When an O atom (bonded to 1 In, 1 Ga and 1 Zn; 3.45 Å from the defect) at an O vacancy holding two H (charge +2; as one H on metal and a hydroxyl; the missing O was bonded to 2 In and 2 Ga; nearest metals Ga at 1.7 Å, In at 2.3 Å, In at 2.4 Å, Ga at 2.6 Å and In at 3.5 Å) in a-InGaZnO (In:Ga:Zn = 3:2:1) is calculated with LAK on r2SCAN geometries (remark: such values missed their lab check; a learned potential made the glass), the quadrupole coupling C_Q of ¹⁷O is 4.20 MHz. When an O atom (bonded to 2 Ga and 1 Zn; 3.96 Å from the defect) at interstitial H (charge -1; as H on metal; nearest metals Zn at 1.7 Å, Zn at 1.7 Å, Ga at 3.1 Å, Ga at 3.2 Å and Ga at 3.4 Å) in amorphous gallium zinc oxide with an atomic Ga:Zn ratio of 1:1 is calculated with LAK on r2SCAN geometries (remark: such values missed their lab check; a learned potential made the glass; usually not the lowest form at this charge; the sign means little, as η is near 1), the quadrupole coupling C_Q of ¹⁷O is -4.02 MHz. We ran HSE06 on r2SCAN geometries on an O atom (bonded to 1 In, 1 Ga and 1 Zn; 2.65 Å from the defect) at an O vacancy (charge +2; the missing O was bonded to 1 In and 2 Ga; nearest metals Ga at 2.1 Å, In at 2.1 Å, Ga at 2.6 Å, Ga at 3.0 Å and In at 3.5 Å) in a-InGaZnO (In:Ga:Zn = 1:4:1) (remark: such values missed their lab check; a learned potential made the glass) and found that its quadrupole coupling C_Q of ¹⁷O is 6.02 MHz. When an O atom (bonded to 1 In and 2 Ga; 2.98 Å from the defect) at interstitial H (charge -1; as H on metal; nearest metals Ga at 1.7 Å, Ga at 1.9 Å, In at 3.3 Å, Ga at 3.4 Å and Ga at 3.4 Å) in amorphous indium gallium oxide with an atomic In:Ga ratio of 1:2 is calculated with HSE06 on r2SCAN geometries (remark: such values missed their lab check; a learned potential made the glass; usually not the lowest form at this charge), the quadrupole coupling C_Q of ¹⁷O is -3.93 MHz. When an O atom (bonded to 1 In and 2 Ga; 3.80 Å from the defect) at an O vacancy (charge +2; the missing O was bonded to 1 In, 1 Ga and 1 Zn; nearest metals Zn at 1.7 Å, Ga at 1.9 Å, In at 2.3 Å, Ga at 3.5 Å and Ga at 3.8 Å) in a-InGaZnO (In:Ga:Zn = 2:3:1) is calculated with HSE06 on r2SCAN geometries (remark: such values missed their lab check; a learned potential made the glass; the sign means little, as η is near 1), the quadrupole coupling C_Q of ¹⁷O is -5.66 MHz. We ran r²SCAN on an O atom (bonded to 1 In, 1 Ga and 2 Zn; 2.57 Å from the defect) at an O vacancy with one H 2.7 Å away (charge -1; as H on metal; the missing O was bonded to 2 In and 2 Zn; the metals nearest to the vacant site are In at 1.7 Å, Zn at 1.9 Å, In at 2.0 Å, Zn at 2.7 Å and Ga at 3.6 Å) in a-InGaZnO (In:Ga:Zn = 5:1:6) (remark: such values missed their lab check; a learned potential made the glass; it may ionize in a larger cell; metals trap two of the electrons, and in HSE06 such forms are almost never as stable as charge +1) and found that its quadrupole coupling C_Q of ¹⁷O is -3.78 MHz and its field-gradient asymmetry η is 0.58. We ran r²SCAN on an O atom (bonded to 2 In and 1 Ga; 2.59 Å from the defect) at an O vacancy with two H 3.9 and 4.1 Å away (charge 0; as two H on metals; the missing O was bonded to 3 Ga; the metals nearest to the vacant site are Ga at 2.1 Å, Ga at 2.1 Å, Ga at 2.8 Å, Ga at 2.9 Å and Ga at 2.9 Å) in amorphous indium gallium oxide with an atomic In:Ga ratio of 1:5 (remark: such values missed their lab check; a learned potential made the glass; includes a lasting rearrangement of the glass) and found that its quadrupole coupling C_Q of ¹⁷O is 5.06 MHz and its field-gradient asymmetry η is 0.14. When an O atom (bonded to 4 Zn; 3.68 Å from the defect) at an O vacancy holding two H (charge 0; as two H on metals; the missing O was bonded to 1 In and 3 Zn; nearest metals Zn at 1.8 Å, In at 1.9 Å, Zn at 2.0 Å, Zn at 3.2 Å and Zn at 3.2 Å) in amorphous InGaZnO4 of low density (4.75 g/cm³) is calculated with HSE06 on r2SCAN geometries (remark: such values missed their lab check; a learned potential made the glass; includes a lasting rearrangement of the glass), the quadrupole coupling C_Q of ¹⁷O is -2.61 MHz. We ran HSE06 on r2SCAN geometries on an O atom (bonded to 3 In; 3.02 Å from the defect) at interstitial H (charge -1; as a hydroxyl; nearest metals In at 2.3 Å, In at 2.7 Å, In at 2.7 Å, In at 2.8 Å and In at 3.1 Å) in amorphous In2O3 (remark: such values missed their lab check; a learned potential made the glass; it may ionize in a larger cell; metals trap two of the electrons, and in HSE06 such forms are almost never as stable as charge +1; includes a lasting rearrangement of the glass) and found that its quadrupole coupling C_Q of ¹⁷O is 5.20 MHz. When an O atom (bonded to 4 In; 2.88 Å from the defect) at an O vacancy holding one H (charge +1; as H on metal; the missing O was bonded to 3 In; nearest metals In at 2.1 Å, In at 2.2 Å, In at 2.2 Å, In at 3.0 Å and In at 3.5 Å) in amorphous In-Ga-Zn oxide (In:Ga:Zn = 4:1:1) is calculated with HSE06 on r2SCAN geometries (remark: such values missed their lab check; a learned potential made the glass), the quadrupole coupling C_Q of ¹⁷O is 2.12 MHz. When an O atom (bonded to 3 Ga; 3.32 Å from the defect) at interstitial H (charge -1; as a hydroxyl; nearest metals Ga at 2.4 Å, Ga at 2.5 Å, Ga at 2.8 Å, Ga at 3.0 Å and Ga at 3.0 Å) in am-Ga2O3 is calculated with r²SCAN (remark: such values missed their lab check; a learned potential made the glass; metals trap two of the electrons; includes a lasting rearrangement of the glass), the quadrupole coupling C_Q of ¹⁷O is 6.41 MHz and the field-gradient asymmetry η is 0.29. We ran HSE06 on r2SCAN geometries on an O atom (bonded to 2 Ga and 1 Zn; 3.07 Å from the defect) at interstitial H (charge -1; as a hydroxyl; nearest metals Ga at 2.4 Å, Ga at 2.5 Å, Ga at 2.5 Å, Ga at 2.6 Å and Zn at 2.6 Å) in amorphous gallium zinc oxide with an atomic Ga:Zn ratio of 5:1 (remark: such values missed their lab check; a learned potential made the glass; metals trap two of the electrons; includes a lasting rearrangement of the glass) and found that its quadrupole coupling C_Q of ¹⁷O is 5.13 MHz. When an O atom (bonded to 2 In and 2 Zn; 3.21 Å from the defect) at an O vacancy holding one H (charge -1; as H on metal; the missing O was bonded to 1 In, 1 Ga and 1 Zn; nearest metals Ga at 1.8 Å, Zn at 2.5 Å, In at 2.6 Å, Zn at 3.0 Å and In at 3.5 Å) in a-InGaZnO (In:Ga:Zn = 4:2:3) is calculated with r²SCAN (remark: such values missed their lab check; a learned potential made the glass; it may ionize in a larger cell; metals trap two of the electrons, and in HSE06 such forms are almost never as stable as charge +1), the quadrupole coupling C_Q of ¹⁷O is -2.48 MHz and the field-gradient asymmetry η is 0.19. We ran HSE06 on r2SCAN geometries on an O atom (bonded to 1 In, 2 Ga and 1 Zn; 3.63 Å from the defect) at interstitial H (charge +1; as a hydroxyl; nearest metals Ga at 2.5 Å, Ga at 2.5 Å, Zn at 2.9 Å, In at 3.0 Å and In at 4.0 Å) in a-InGaZnO (In:Ga:Zn = 1:2:1) (remark: such values missed their lab check; a learned potential made the glass; includes a lasting rearrangement of the glass) and found that its quadrupole coupling C_Q of ¹⁷O is -3.19 MHz. When an O atom (bonded to 2 In and 1 Ga; to 3 In and 1 Ga without the defect; 3.05 Å from the defect) at an O vacancy (charge +2; the missing O was bonded to 1 In and 2 Ga; nearest metals Ga at 2.1 Å, Ga at 2.2 Å, In at 2.8 Å, In at 3.4 Å and In at 3.5 Å) in amorphous In-Ga-Zn oxide (In:Ga:Zn = 3:1:1) is calculated with HSE06 on r2SCAN geometries (remark: such values missed their lab check; a learned potential made the glass), the quadrupole coupling C_Q of ¹⁷O is 4.08 MHz. When an O atom (bonded to 2 Ga and 2 Zn; 3.10 Å from the defect) at an O vacancy (charge 0; the missing O was bonded to 2 In and 1 Zn; nearest metals In at 1.7 Å, In at 1.9 Å, Zn at 2.0 Å, Zn at 2.9 Å and Ga at 3.6 Å) in a-InGaZnO (In:Ga:Zn = 2:1:2) is calculated with r²SCAN (remark: such values missed their lab check; a learned potential made the glass), the quadrupole coupling C_Q of ¹⁷O is -2.20 MHz and the field-gradient asymmetry η is 0.45.